Calculated properties

At the r²SCAN+rVV10 level, a free-standing ZrO2 slab (parent phase: polar orthorhombic Pca21, orientation: (101), cation layers: 8) (polar axis [001], NH occupying surface O sites at a coverage of 3 per 37 Å² on each face) (remark: not checked against measurements; it may have no barrier to the lower form; only metastable) shows a mean bond length of NH bound to 3 cations (at the polarization's positive face) of 2.23 Å, a mean Bader charge of NH bound to 3 cations (at the polarization's positive face) of -1.19 e, a mean bond length of NH2 bound to 2 cations (at the polarization's positive face) of 2.35 Å, a mean Bader charge of NH2 bound to 2 cations (at the polarization's positive face) of -0.68 e, a mean bond length of O bound to 2 cations (at the polarization's positive face) of 2.00 Å and a mean Bader charge of O bound to 2 cations (at the polarization's positive face) of -1.26 e.